First-principles data

## INTh (P4/nmm, #129)
r2SCAN+rVV10 results
DOS effective mass of electrons mde: 1.06 m0
electron effective mass in the lightest direction: 0.56 m0
effective electron mass mn* in the direction of largest mass: 6.13 m0
CB to CB+1 separation ΔE at the CBM k-point: 0.64 eV
m*_DOS,h: 5.02 m0
smallest principal effective mass of holes: 0.89 m0

## CaZn2O3 (Pmn21)
DFT (r2SCAN) results
DOS effective mass of electrons mde: 0.318 m0
electron effective mass in the lightest direction: 0.30 m0
effective electron mass mn* in the direction of largest mass: 0.346 m0
CB to CB+1 separation ΔE at the CBM k-point: 2.44 eV
m*_DOS,h: 3.012 m0
smallest principal effective mass of holes: 1.748 m0

## ZrGeTe3Se (P21/m)
r2SCAN+rVV10 results
DOS effective mass of electrons mde: 0.31 m0
electron effective mass in the lightest direction: 0.14 m0
effective electron mass mn* in the direction of largest mass: 1.42 m0
CB to CB+1 separation ΔE at the CBM k-point: 0.67 eV
m*_DOS,h: 1.14 m0
smallest principal effective mass of holes: 0.16 m0

## Cs2AgSbI6 (I4/m)
r2SCAN+rVV10 results
DOS effective mass of electrons mde: 0.68 m0
electron effective mass in the lightest direction: 0.27 m0
effective electron mass mn* in the direction of largest mass: 0.27 m0
CB to CB+1 separation ΔE at the CBM k-point: 2.18 eV
m*_DOS,h: 0.77 m0
smallest principal effective mass of holes: 0.25 m0

## Cl4O2WZn (I-4m2, #119)
r2SCAN+D4 results
DOS effective mass of electrons mde: 0.75 m0
smallest splitting between the lowest and next conduction bands near the conduction band minimum: 1.12 eV
electron effective mass in the lightest direction: 0.19 m0
CB to CB+1 separation ΔE at the CBM k-point: 1.23 eV
m*_DOS,h: 6.37 m0
smallest energy separation to the next band among states near the valence band maximum: 0.00 eV

## LiNaO2Zn (C2/m, #12)
DFT (r2SCAN) results
DOS effective mass of electrons mde: 0.40 m0
electron effective mass in the lightest direction: 0.35 m0
effective electron mass mn* in the direction of largest mass: 0.46 m0
CB to CB+1 separation ΔE at the CBM k-point: 3.72 eV
m*_DOS,h: 5.24 m0
smallest principal effective mass of holes: 0.70 m0

## MnSbS2Cl (Pnma)
r2SCAN+rVV10 results
DOS effective mass of electrons mde: 0.97 m0
electron effective mass in the lightest direction: 0.23 m0
effective electron mass mn* in the direction of largest mass: 2.48 m0
CB to CB+1 separation ΔE at the CBM k-point: 0.19 eV
m*_DOS,h: 3.44 m0
smallest principal effective mass of holes: 1.82 m0

## K2NiF4-type Ca2GeO4
DFT (r2SCAN) results
DOS effective mass of electrons mde: 0.46 m0
electron effective mass in the lightest direction: 0.40 m0
effective electron mass mn* in the direction of largest mass: 0.63 m0
CB to CB+1 separation ΔE at the CBM k-point: 1.50 eV
m*_DOS,h: 3.01 m0
smallest principal effective mass of holes: 0.80 m0

## ClSeSnTl (Pmmn, #59)
DFT (r2SCAN) results
DOS effective mass of electrons mde: 0.47 m0
electron effective mass in the lightest direction: 0.15 m0
effective electron mass mn* in the direction of largest mass: 1.10 m0
CB to CB+1 separation ΔE at the CBM k-point: 0.60 eV
m*_DOS,h: 0.67 m0
smallest principal effective mass of holes: 0.13 m0

## Br2PdTe (P-1, #2)
r2SCAN+rVV10 results
DOS effective mass of electrons mde: 1.13 m0
electron effective mass in the lightest direction: 0.46 m0
effective electron mass mn* in the direction of largest mass: 0.86 m0
CB to CB+1 separation ΔE at the CBM k-point: 0.11 eV
m*_DOS,h: 1.62 m0
smallest principal effective mass of holes: 0.56 m0

## LiPZn (F-43m, #216)
DFT (r2SCAN) results
DOS effective mass of electrons mde: 0.733 m0
electron effective mass in the lightest direction: 0.326 m0
effective electron mass mn* in the direction of largest mass: 0.326 m0
CB to CB+1 separation ΔE at the CBM k-point: 1.21 eV
m*_DOS,h: 1.36 m0
smallest principal effective mass of holes: 0.382 m0

## ideal beta-cristobalite O2Si
DFT (r2SCAN) results
DOS effective mass of electrons mde: 0.61 m0
electron effective mass in the lightest direction: 0.61 m0
effective electron mass mn* in the direction of largest mass: 0.61 m0
CB to CB+1 separation ΔE at the CBM k-point: 3.66 eV
m*_DOS,h: 11.08 m0
smallest principal effective mass of holes: 1.79 m0
expt.: O2Si (amorphous): electron mass = 0.5 m_e (film, tunnelling effective mass, thermally grown thin oxide, Fowler-Nordheim tunnelling)

## ClLuTe (Pmmn, #59)
DFT (r2SCAN) results
DOS effective mass of electrons mde: 1.64 m0
electron effective mass in the lightest direction: 0.68 m0
effective electron mass mn* in the direction of largest mass: 1.61 m0
CB to CB+1 separation ΔE at the CBM k-point: 0.00 eV
m*_DOS,h: 0.87 m0
smallest principal effective mass of holes: 0.20 m0

## MnRbSb (P4/nmm, #129)
DFT (r2SCAN) results
DOS effective mass of electrons mde: 1.27 m0
electron effective mass in the lightest direction: 0.82 m0
effective electron mass mn* in the direction of largest mass: 1.09 m0
CB to CB+1 separation ΔE at the CBM k-point: 0.07 eV
m*_DOS,h: 2.73 m0
smallest principal effective mass of holes: 0.62 m0

## AcCrS3 (Imma, #74)
r2SCAN+rVV10 results
DOS effective mass of electrons mde: 0.66 m0
electron effective mass in the lightest direction: 0.36 m0
effective electron mass mn* in the direction of largest mass: 0.84 m0
CB to CB+1 separation ΔE at the CBM k-point: 0.35 eV
m*_DOS,h: 0.64 m0
smallest principal effective mass of holes: 0.24 m0

## NaOSbSr2 (Cmcm, #63)
DFT (r2SCAN) results
DOS effective mass of electrons mde: 0.54 m0
electron effective mass in the lightest direction: 0.31 m0
effective electron mass mn* in the direction of largest mass: 1.06 m0
CB to CB+1 separation ΔE at the CBM k-point: 1.08 eV
m*_DOS,h: 0.69 m0
smallest principal effective mass of holes: 0.33 m0